Calculated properties

At the DFT-PBEsol level, the (101) surface plane of Y$_5$RhPd$_4$ (space group P4/mmm) (film thickness 13.5 Å) shows a density of states within about 0.2 eV of the Fermi level of 0.564 states/eV per atom.

At the DFT (LDA) level, the (010) surface plane of PtNiCu$_2$Al$_6$ (space group Cm) (film thickness 8.3 Å) (remark: doubtful: it includes the strain energy of another functional's geometry) shows a surface energy of 1.70 J/m².

According to PET-MAD-S 1.6 (machine-learned potential), La$_4$Pt$_2$Pd$_6$Al$_7$Ni (space group P$\bar{4}$2m) (distant dopant pair) has an interaction energy of the pair (negative for attraction) of 0.011 eV.

According to DFT-PBEsol, the (10$\bar{1}$1) surface plane of ZrFe$_6$Ge$_6$ (space group P6/mmm) (film thickness 11.3 Å) (remark: not the ground state) has a work function of 4.63 eV.

At the r²SCAN+rVV10 level, Co8P8Te5Se3 (space group P1) shows a mean electron effective mass of 1.30 electron masses.

According to DFT-PBEsol, a two-dimensional crystal of ordered GaTe$_{0.375}$Se$_{0.625}$ (remark: doubtful) has an electron affinity of 4.05 eV.

According to PBEsol+DMFT, a neutral sulfur monovacancy (v$_\text{S}$) (next to 2 Hf and 1 V) in HfVS$_2$Se$_2$ (space group Cm) (simulation box of 36 atoms) has a largest lasting moment of a d shell in the paramagnet of 1.619 μB and a largest instantaneous moment of a d shell of 2.227 μB.

According to r²SCAN+D3(BJ)-ATM+SOC, a neutral silicon monovacancy (V$_\text{Si}$) (5-fold site) in Ca$_2$Pt$_7$GaSi$_3$ (space group I$\bar{4}$m2) (relative to the pure elements, supercell of 26 atoms) (remark: doubtful: it includes the strain energy of another functional's geometry) has a formation energy of 3.32 eV.

At the BEEF-vdW level, a boron dopant on a carbon site (B$_\text{C}$) (next to 3 Si and 1 W) in WSi$_5$C$_6$ (space group P2) (1 out of 12) shows a density of states within about 0.4 eV of the Fermi level of 0.356 states/eV per atom.

According to DFT-PBEsol, Ta$_2$MoCo (space group P4/mmm) has an elastic constant C13 of 153.1 GPa, an elastic constant C33 of 410.2 GPa, an elastic constant C44 of 59.71 GPa, a Poisson's ratio (Hill average) of 0.353, a longitudinal speed of sound in a polycrystal of 4.950 km/s and a transverse speed of sound in a polycrystal of 2.357 km/s.

According to DFT-HSE06, ordered Ti$_2$HfIr$_2$CoAl$_{1.5}$Ga$_{0.5}$ (space group Fmm2) has a volume of 14.7 Å³ per atom.

At the DFT-PBEsol level, a copper dopant on a silicon site (Cu$_\text{Si}$) in Mg$_2$SiO$_4$ (space group P$\bar{3}$m1) (1 out of 6) shows a net spin moment of the cell of 3 μB and a largest spin moment on one atom of 0.981 μB.

At the DFT-HSE06 level, a neutral antimony monovacancy (V$_\text{Sb}$) in a sheet of SbAsO$_3$ (relative to the pure elements, supercell of 30 atoms) shows a formation energy of 4.21 eV.

According to DFT-PBEsol, LiNi2Cu9 (space group P-3m1) has a volume of 11.1 Å³ per atom.

According to HSE03, AgAu$_3$In$_8$ (space group P422) has a calculated band gap of 0.00 eV.

At the DFT-r2SCAN level, S substituting for N (site 1 of 4) in HfZr7N8 (space group P-6m2) (3.12% S) shows a density of states within about 0.4 eV of the Fermi level of 0.264 states/eV per atom.

According to DFT-HSE06, the (101) surface plane of CoNi$_4$Cu (space group P4/mmm) (film thickness 7.2 Å) (remark: doubtful) has a work function of 4.16 eV.

At the DFT-HSE06 level, Mn substituting for Pt in B20 PtAl (space group P213) (6.25% Mn) shows a density of states within about 0.4 eV of the Fermi level of 0.113 states/eV per atom, a spin polarisation near the Fermi level of -21.06 %, a net spin moment of the cell of 4.585 μB and a largest spin moment on one atom of 4.290 μB.

According to DFT-r2SCAN, Nb substituting for Li in ferroelectric LiTaO3 (space group R3c) (1 in 8) has a net spin moment of the cell of 2 μB.

At the DFT-PBEsol level, a neutral Mo-on-Os antisite in LiMoOsAl (space group F-43m) (32-atom cell) shows a density of states within about 0.4 eV of the Fermi level of 0.376 states/eV per atom.

At the HISS level, the (110) surface of ZrRuSb (space group F-43m) (15.5 Å film) shows a calculated band gap of 0.00 eV.

At the DFT (LDA) level, Ni6AuZn5 (space group P2/m) (remark: doubtful: it includes the strain energy of another functional's geometry) shows a formation energy of -0.23 eV per atom.

At the r²SCAN+SOC level, a germanium dopant on an antimony site (Ge$_\text{Sb}$) (site 1 of 3) in Ga$_7$As$_4$Sb$_3$ (space group P1) (1 out of 6) (remark: doubtful: it includes the strain energy of another functional's geometry) shows a substitution energy of 0.60 eV.

According to AM05, a nitrogen dopant on an oxygen site (N$_\text{O}$) (site 1 of 2) in KSrNb$_2$O$_6$ (space group Cmmm) (1 out of 18) (remark: doubtful: it includes the strain energy of another functional's geometry) has a substitution energy of 3.03 eV.